Calculated properties

When CaLa2Te4 in #166 is calculated with HSE06, the computed least direct gap is 2.34 eV and the computed band gap with spin-orbit coupling is 1.67 eV.